First-principles data

formula & system & method & average Bader charge per Ta atom [e] & average Bader charge per Hf atom [e] & average Bader charge per Zr atom [e] & average Bader charge per Mg atom [e] & average Bader charge per O atom [e] \\
\hline
antipolar orthorhombic (Pbca) Hf0.5Zr0.5O2 with Mg on 3.12% of the cation sites and Ta on 6.25% of the cation sites & stress-free, one quasi-random Zr15Hf14Ta2MgO64 cell & r²SCAN+rVV10 & 3.04 & 2.73 & 2.69 & 1.78 & -1.35 \\